orthorhombic CoNi3F8 (C222, orthorhombic) (at 300 K) was studied in r2SCAN+U, where its lattice thermal conductivity along the a axis within a single 100 nm grain equals 4.6 W/mK, its lattice thermal conductivity along the b axis within a single 100 nm grain equals 4.8 W/mK and its c-axis κph within one 100 nm crystallite equals 4.1 W/mK.

Within DFT (r2SCAN), orthorhombic BeCdSe2 (Pmc21, orthorhombic) (at 600 K) is found to have a lattice thermal conductivity along the a axis within a single 100 nm grain of 3.1 W/mK, a lattice thermal conductivity along the b axis within a single 100 nm grain of 1.8 W/mK and a c-axis κph within one 100 nm crystallite of 1.8 W/mK.

Within DFT (r2SCAN), triclinic RbPtS2O8 (P-1, triclinic) (at 600 K) is found to have a lattice thermal conductivity along the a axis within a single 100 nm grain of 1.5 W/mK, a lattice thermal conductivity along the b axis within a single 100 nm grain of 0.54 W/mK and a c-axis κph within one 100 nm crystallite of 0.76 W/mK.

Within DFT (r2SCAN), monoclinic CaN (C2/m, monoclinic) (at 600 K) is found to have a lattice thermal conductivity along the a axis within a single 100 nm grain of 1.7 W/mK, a lattice thermal conductivity along the b axis within a single 100 nm grain of 3.9 W/mK and a c-axis κph within one 100 nm crystallite of 2.7 W/mK.

monoclinic strontium cobalt tungstate (at 600 K) was studied in r2SCAN+U, where its lattice thermal conductivity along the a axis within a single 100 nm grain equals 1.8 W/mK, its lattice thermal conductivity along the b axis within a single 100 nm grain equals 1.7 W/mK and its c-axis κph within one 100 nm crystallite equals 1.8 W/mK.

monoclinic yttrium disulfide (YS2) (P21/c, monoclinic) (at 600 K) was studied in DFT (r2SCAN), where its lattice thermal conductivity along the a axis within a single 100 nm grain equals 1.2 W/mK, its lattice thermal conductivity along the b axis within a single 100 nm grain equals 1.4 W/mK and its c-axis κph within one 100 nm crystallite equals 1.4 W/mK.

tetragonal praseodymium oxytelluride (Pr2O2Te) (I4/mmm, tetragonal) (at 300 K) was studied in DFT (r2SCAN), where its lattice thermal conductivity along the a axis within a single 100 nm grain equals 7.2 W/mK, its lattice thermal conductivity along the b axis within a single 100 nm grain equals 7.2 W/mK and its c-axis κph within one 100 nm crystallite equals 2.1 W/mK.

BaW2TeO9 (P21) (at 600 K) was studied in DFT (r2SCAN), where its lattice thermal conductivity along the a axis within a single 100 nm grain equals 0.90 W/mK, its lattice thermal conductivity along the b axis within a single 100 nm grain equals 1.1 W/mK and its c-axis κph within one 100 nm crystallite equals 0.72 W/mK.

Within DFT (r2SCAN), trigonal Ac2O2Se (P-3m1, trigonal) (at 600 K) is found to have a lattice thermal conductivity along the a axis within a single 100 nm grain of 3.8 W/mK, a lattice thermal conductivity along the b axis within a single 100 nm grain of 3.8 W/mK and a c-axis κph within one 100 nm crystallite of 2.4 W/mK.

Within DFT (r2SCAN), BaPt4As6 (C2/c) (at 600 K) is found to have a lattice thermal conductivity along the a axis within a single 100 nm grain of 2.9 W/mK, a lattice thermal conductivity along the b axis within a single 100 nm grain of 3.0 W/mK and a c-axis κph within one 100 nm crystallite of 2.4 W/mK.

Li7NbO6 (R3) (at 300 K) was studied in DFT (r2SCAN), where its lattice thermal conductivity along the a axis within a single 100 nm grain equals 2.7 W/mK, its lattice thermal conductivity along the b axis within a single 100 nm grain equals 2.7 W/mK and its c-axis κph within one 100 nm crystallite equals 3.8 W/mK.

C14 TaCo2 (P63/mmc) (at 600 K) was studied in DFT (r2SCAN) (remark: metallic, and in good metals electrons carry most of the heat; the lattice part leaves out scattering by electrons, so may be too high), where its lattice thermal conductivity along the a axis within a single 100 nm grain equals 3.0 W/mK, its lattice thermal conductivity along the b axis within a single 100 nm grain equals 3.0 W/mK and its c-axis κph within one 100 nm crystallite equals 3.2 W/mK.

Within DFT (r2SCAN), SrMg2S3 (P-3m1) (at 300 K) is found to have a lattice thermal conductivity along the a axis within a single 100 nm grain of 3.4 W/mK, a lattice thermal conductivity along the b axis within a single 100 nm grain of 3.4 W/mK and a c-axis κph within one 100 nm crystallite of 2.1 W/mK.

monoclinic lithium triniobate (LiNb3O8) (Cm, monoclinic) (at 300 K) was studied in DFT (r2SCAN), where its lattice thermal conductivity along the a axis within a single 100 nm grain equals 1.9 W/mK, its lattice thermal conductivity along the b axis within a single 100 nm grain equals 4.4 W/mK and its c-axis κph within one 100 nm crystallite equals 2.0 W/mK.

Within DFT (r2SCAN), rhombohedral RhScF6 (R-3, rhombohedral) (at 600 K) is found to have a lattice thermal conductivity along the a axis within a single 100 nm grain of 3.2 W/mK, a lattice thermal conductivity along the b axis within a single 100 nm grain of 3.2 W/mK and a c-axis κph within one 100 nm crystallite of 4.4 W/mK.

monoclinic NiP2O7 (P21, monoclinic) (at 300 K) was studied in r2SCAN+U, where its lattice thermal conductivity along the a axis within a single 100 nm grain equals 5.2 W/mK, its lattice thermal conductivity along the b axis within a single 100 nm grain equals 2.9 W/mK and its c-axis κph within one 100 nm crystallite equals 3.3 W/mK.

Within DFT (r2SCAN), orthorhombic Gd5La3O12 (I212121, orthorhombic) (at 300 K) is found to have a lattice thermal conductivity along the a axis within a single 100 nm grain of 3.6 W/mK, a lattice thermal conductivity along the b axis within a single 100 nm grain of 3.5 W/mK and a c-axis κph within one 100 nm crystallite of 3.6 W/mK.

Within r2SCAN+rVV10, rhombohedral SmRbS2 (R-3m, rhombohedral) (at 600 K) is found to have a lattice thermal conductivity along the a axis within a single 100 nm grain of 1.9 W/mK, a lattice thermal conductivity along the b axis within a single 100 nm grain of 1.9 W/mK and a c-axis κph within one 100 nm crystallite of 1.0 W/mK.

Within DFT (r2SCAN), La2MnZrS6 (P21/c) (at 300 K) is found to have a lattice thermal conductivity along the a axis within a single 100 nm grain of 1.1 W/mK, a lattice thermal conductivity along the b axis within a single 100 nm grain of 1.3 W/mK and a c-axis κph within one 100 nm crystallite of 1.2 W/mK.

Within DFT (r2SCAN), MgZnSnO4 (Imma) (at 600 K) is found to have a lattice thermal conductivity along the a axis within a single 100 nm grain of 5.3 W/mK, a lattice thermal conductivity along the b axis within a single 100 nm grain of 6.5 W/mK and a c-axis κph within one 100 nm crystallite of 4.7 W/mK.

monoclinic CuYSrS3 (P21/m, monoclinic) (at 300 K) was studied in DFT (r2SCAN), where its lattice thermal conductivity along the a axis within a single 100 nm grain equals 1.3 W/mK, its lattice thermal conductivity along the b axis within a single 100 nm grain equals 2.5 W/mK and its c-axis κph within one 100 nm crystallite equals 1.3 W/mK.

Within DFT (r2SCAN), tetragonal BeZn4S5 (I-4m2, tetragonal) (at 600 K) is found to have a lattice thermal conductivity along the a axis within a single 100 nm grain of 5.0 W/mK, a lattice thermal conductivity along the b axis within a single 100 nm grain of 5.0 W/mK and a c-axis κph within one 100 nm crystallite of 2.7 W/mK.

Within r2SCAN+U, orthorhombic UNiO4 (Imma, orthorhombic) (at 600 K) is found to have a lattice thermal conductivity along the a axis within a single 100 nm grain of 3.5 W/mK, a lattice thermal conductivity along the b axis within a single 100 nm grain of 3.1 W/mK and a c-axis κph within one 100 nm crystallite of 2.4 W/mK.

Within r2SCAN+U, rhombohedral MoVSc2O6 (R3, rhombohedral) (at 600 K) is found to have a lattice thermal conductivity along the a axis within a single 100 nm grain of 4.8 W/mK, a lattice thermal conductivity along the b axis within a single 100 nm grain of 4.8 W/mK and a c-axis κph within one 100 nm crystallite of 4.7 W/mK.

orthorhombic HfPbS3 (Pnma, orthorhombic) (at 600 K) was studied in r2SCAN+rVV10, where its lattice thermal conductivity along the a axis within a single 100 nm grain equals 0.41 W/mK, its lattice thermal conductivity along the b axis within a single 100 nm grain equals 1.3 W/mK and its c-axis κph within one 100 nm crystallite equals 0.38 W/mK.

Within r2SCAN+U, monoclinic MnBa2O3 (C2/c, monoclinic) (at 300 K) is found to have a lattice thermal conductivity along the a axis within a single 100 nm grain of 1.3 W/mK, a lattice thermal conductivity along the b axis within a single 100 nm grain of 1.5 W/mK and a c-axis κph within one 100 nm crystallite of 1.7 W/mK.

orthorhombic Sn3Ti2O10 (Cmm2, orthorhombic) (at 600 K) was studied in DFT (r2SCAN), where its lattice thermal conductivity along the a axis within a single 100 nm grain equals 3.0 W/mK, its lattice thermal conductivity along the b axis within a single 100 nm grain equals 2.8 W/mK and its c-axis κph within one 100 nm crystallite equals 2.9 W/mK.

La2SiO4(CN2) (P21/c) (at 300 K) was studied in DFT (r2SCAN), where its lattice thermal conductivity along the a axis within a single 100 nm grain equals 1.3 W/mK, its lattice thermal conductivity along the b axis within a single 100 nm grain equals 1.3 W/mK and its c-axis κph within one 100 nm crystallite equals 1.2 W/mK.

Within DFT (r2SCAN), 10H-silicon carbide (P3m1, trigonal) (at 300 K) is found to have a lattice thermal conductivity along the a axis within a single 100 nm grain of 98 W/mK, a lattice thermal conductivity along the b axis within a single 100 nm grain of 98 W/mK and a c-axis κph within one 100 nm crystallite of 55 W/mK.

MgFeInO4 (Imma) (at 600 K) was studied in r2SCAN+U, where its lattice thermal conductivity along the a axis within a single 100 nm grain equals 5.1 W/mK, its lattice thermal conductivity along the b axis within a single 100 nm grain equals 5.7 W/mK and its c-axis κph within one 100 nm crystallite equals 4.7 W/mK.

orthorhombic Sn2Cs2O3 (Pnma, orthorhombic) (at 300 K) was studied in r2SCAN+rVV10, where its lattice thermal conductivity along the a axis within a single 100 nm grain equals 0.30 W/mK, its lattice thermal conductivity along the b axis within a single 100 nm grain equals 1.6 W/mK and its c-axis κph within one 100 nm crystallite equals 0.78 W/mK.

triclinic ordered Hf0.5Ti0.5O2 (P1, triclinic) (at 300 K) was studied in DFT (r2SCAN), where its lattice thermal conductivity along the a axis within a single 100 nm grain equals 2.9 W/mK, its lattice thermal conductivity along the b axis within a single 100 nm grain equals 2.2 W/mK and its c-axis κph within one 100 nm crystallite equals 2.8 W/mK.